First-principles data

Calculations on the (100) surface of Ag3SiTe4 (I-42m) (15.4 Å film) with r²SCAN+D3(BJ)-ATM yield a surface energy of 0.49 J m⁻².
With SevenNet-l3i5 (machine-learned potential), we obtain for the (110) AgIn₅ surface (P4/mmm) (film 9.2 angstroms in thickness) a surface energy of 0.31 J m⁻².
With PET-OMat-S (machine-learned potential), we obtain for the (100) surface of Hf6FeNi (I4/mmm) (11.2 Å film) a surface energy of 1.54 J m⁻².
Calculations on the (101̄1) D019 Ti₃Sn surface (P6₃/mmc) (film 6.9 angstroms in thickness) with HSE06 (remark: doubtful: it includes the strain energy of another functional's geometry) yield a surface energy of 2.02 J m⁻².
Calculations on the (101) Cd₂GeSe₄ surface (I4̄2m) (film 5.2 angstroms in thickness) with HSE06 yield a surface energy of 0.20 J m⁻².
Calculations on the (112̄0) Mg₄Ag₃Ge surface (R3̄m) (film 11.6 angstroms in thickness) with r2SCAN yield a surface energy of 0.80 J m⁻².
With PET-OMat-S (machine-learned potential), we obtain for the (110) TiRu₂Al surface (P4/mmm) (film 4.3 angstroms in thickness) a surface energy of 2.33 J m⁻².
Calculations on the (110) surface of B2 ScIr (Pm-3m) (13.5 Å film) with PBEsol yield a surface energy of 2.01 J m⁻².
Calculations on the (0001) surface of Mn2Ga2Sn (P-3m1) (9.9 Å film) with vdW-DF-C09 (remark: doubtful: it includes the strain energy of another functional's geometry) yield a surface energy of 1.85 J m⁻².
With HSEsol+SOC, we obtain for the (112̄0) Ba₂AuP surface (R3̄m) (film 9.3 angstroms in thickness) (remark: doubtful: it includes the strain energy of another functional's geometry) a surface energy of 0.59 J m⁻².
With HSEsol+SOC, we obtain for the (010) BaSI surface (C2/m) (film 9.5 angstroms in thickness) (remark: doubtful: it includes the strain energy of another functional's geometry) a surface energy of 0.28 J m⁻².
With r²SCAN+rVV10, we obtain for the (010) NbFeGe surface (Pnma) (film 9.5 angstroms in thickness) (remark: doubtful: it includes the strain energy of another functional's geometry) a surface energy of 2.00 J m⁻².